| compound | symmetry | system | functional | remark | energy of CH4's fragments side by side in r2SCAN [eV] |
|---|---|---|---|---|---|
| orthorhombic hafnium nickel phosphide (HfNiP) | No. 62 | (210) surface | r²SCAN | on (210), nearest to Hf and Ni | -0.61 |
| orthorhombic La-Ni-Sn compound LaNiSn2 | No. 63 | (131) surface | r²SCAN | on (131), next to La and Ni | 0.57 |
| trigonal zinc hafnium nitride (ZnHfN2) | No. 156 | (11-20) surface | r²SCAN | on (11−20), C next to Hf and Zn, H to N | -0.71 |
| rhombohedral strontium tantalum oxide (Sr7Ta2O12) | No. 155 | (01-12) surface | r²SCAN | on (01−12), C next to Sr, H to O | 0.00 |
| rhombohedral Ni-Pt-Ga compound Ni3Pt2Ga10 | No. 166 | (0001) surface | r²SCAN | on (0001), nearest to Ga and Pt | 0.42 |
| monoclinic ScMgHf14C8N8 | No. 6 | (010) surface | r²SCAN | on the ScMgHf2CN3 side of (010), C next to Hf, H to C | -0.16 |
| orthorhombic Ca2NH | No. 62 | (101) surface | r²SCAN | on (101), C next to Ca, H to N | -0.86 |
| orthorhombic zinc tantalum nitride (Zn2TaN3) | No. 36 | (010) surface | r²SCAN | on (010), C next to Ta, H to N | -1.92 |
| monoclinic La12CoNi9Ir2Al12 | No. 6 | (10-1) surface | r²SCAN | on the La3CoNi2 side of (10−1), next to Co and La | -0.91 |
| AlTa4S8 | R3m | (01-12) surface | r²SCAN | on the S side of (01−12), C next to Ta, H to S | 1.25 |